DFT results

MnRh₂In in P4/mmm, under biaxial strain of +1% in the (001) plane; SevenNet-0 (machine-learned potential) (remark: without LO-TO splitting); top zone-centre optical mode: 208 cm-1
AuPbTeF in P4/nmm; r2SCAN (remark: without LO-TO splitting); top zone-centre optical mode: 218 cm-1